Simulation summary

## Mg3Ir2PtIn3 [P-62m]
r2SCAN results
bulk modulus: 117 GPa

## Zn3TeO6 [C2/c]
r2SCAN results
distance to the next valence band: 0.00 eV

## Pd8ZnAl2 [Immm]
r2SCAN results
interband ε2 (3 eV): 11
interband ε2 (5 eV): 4.8

## LiCaHg [Cmcm]
r2SCAN results
resistivity times mean free path along worst axis: 29.2 ×10⁻¹⁶ Ω m²

## YCoSn2 [Immm]
r2SCAN results
resistivity times mean free path along worst axis: 95.8 ×10⁻¹⁶ Ω m²

## CoIrTe4 [P2/m]
r²SCAN+rVV10 results
states at the Fermi level: 0.51 per eV per atom

## TiRuIrPt [Pmmm]
r2SCAN results
bulk modulus: 287 GPa

## BiSnBS4 [P21]
r²SCAN+rVV10 results
field gradient Vzz (Bi): -29.9 ×10²¹ V/m²
field gradient's asymmetry (Bi): 0.47
quadrupole coupling size (Bi): 305 MHz
highest NQR line (Bi): 50.0 MHz
field gradient Vzz (Sn): -12.6 ×10²¹ V/m²
field gradient's asymmetry (Sn): 0.22

## Rb2CuCl4 [Cmce]
r²SCAN+U+rVV10 results
quadrupole coupling size (Cu): 70.4 MHz
highest NQR line (Cu): 35.2 MHz

## RbK3F4 [Cmmm]
r2SCAN results
electron density of states mass: 0.53 m_e
effective density of conduction states at 300 K: 9.7e+18 per cm³
distance to the next conduction band: 1.65 eV
hole mass: 5.9 m_e
hole density of states mass: 28 m_e
effective density of valence states at 300 K: 3.6e+21 per cm³

## SrPd4Si [Pmma]
r2SCAN results
interband ε2 (0.5 eV): 36
interband ε2 (0.75 eV): 38
interband ε2 (1 eV): 39
interband ε2 (1.25 eV): 32
interband ε2 (1.5 eV): 28
interband ε2 (2 eV): 19

## Hf2VB2 [P4/mbm]
r2SCAN results
volume: 13.2 Å³ per atom